## aminated monoclinic HfO2(001), with 3.8 bridging NH2 and 3.8 bridging OH per nm², surface Hf atom (bonded to 6 O, and to O of the adsorbate; 1.6 Å below the adsorbate-free surface's top heavy atom) beside reacted acetylacetone (enol) (split into C5H7O2 (on Hf) and H (on N)), coverage 0.95 per nm²
r²SCAN ΔSCF on r²SCAN+rVV10 geometries results
remark: its lab check passed, but had no case like this; the surface is metastable, as it has a lower form; other products may be lower; less sure for a transition metal in a compound
Hf 4f7/2 binding energy shift relative to the substrate peak: 0.08 eV
Hf 4f7/2 BE shift from the substrate line (initial-state part only): -0.03 eV
final-state term of ΔE_B(Hf 4f7/2) relative to the substrate peak: 0.11 eV

## amorphous In2O3, H atom (of a hydroxyl; nearest O at 0.970 and 2.29 Å; its O has In at 2.23 Å (which has 6 O), In at 2.32 Å (6 O), In at 2.33 Å (6 O)) at interstitial H (charge +1; as a hydroxyl; nearest metals In at 2.5 Å, In at 2.6 Å, In at 2.7 Å, In at 2.8 Å and In at 3.0 Å)
r²SCAN results
remark: such values missed their lab check, which had only other elements; a learned potential made the glass
NQCC C_Q for ²H: 0.290 MHz
quadrupolar asymmetry: 0.03

## gas-phase dissociative ionization e⁻ + AlH2(NEtMe2) → AlH(NEtMe2) + H⁺ + 2 e⁻
B2GP-PLYP-D3(BJ)//ωB97X-D3(BJ) results
remark: not checked against measurements
0 K thermochemical threshold energy: 16.06 eV

## the gas-phase ion-pair formation e⁻ + TeHMe → TeMe⁺ + H⁻ + e⁻
B2GP-PLYP-D3(BJ)//ωB97X-D3(BJ) results
remark: not checked against measurements
0 K thermochemical threshold energy: 10.38 eV

## tetragonal Mo5Si3 (space group I4/mcm)
PBEsol + defect scattering theory results
remark: not checked against measurements; this defect holds the excess only below a site fraction of about 1e-08 at 400 °C
residual resistivity per atomic per cent of excess Si, compensated by vacant 4b Mo sites, infinite-dilution limit: 106 micro-ohm cm

## densified vitreous SiO2, one N2 molecule, diffusion bottleneck of a single cell, in an Si8O8 ring, centered 1.66 Å from the closest atom of the guest-free glass, closest contact d(N–O) = 2.49 Å
PBE0-D3(BJ) on r²SCAN+rVV10 geometries results
remark: not checked against measurements; the glass is a bond-switching model
activation energy for permeation, from the gas phase to the top of the easiest path through the glass: 1.81 eV
activation energy for diffusion, from the most stable site to the top of the easiest path through the glass: 1.92 eV

## the reaction AlH(N(CH3)2)* → Al(N(CH3)2)* + H* on Al-terminated θ-CuAl2(001)
rev-vdW-DF2 results
r(Al···H) of the scissile bond in the transition structure: 2.67 Å
magnitude of the imaginary frequency at the transition state in the rigid-slab approximation: 74 1/cm
q_ads(TS), net Bader charge: -1.05 e
ΔE_ZPE‡ for the forward reaction: -0.04 eV

## the reaction CH3NH2* → CH3NH* + H* on Ir(111)
rev-vdW-DF2 results
remark: this method missed its lab check
barrier height from the adsorbed reactant to the transition state: 1.21 eV
transition-state level on the energy profile, with the gas-phase reactant as zero: -0.32 eV